DFT results

compound; space group; case; functional; remark; result
Mg2Ni; I4/mcm; (101) surface, 5.9 Å film; DFT-LDA; doubtful; density of states within about 0.2 eV of the Fermi energy 0.552 states/eV per atom
In2GaAlP4; Cm; (010) surface, 10.0 Å film; DFT (PBE); -; EA 3.83 eV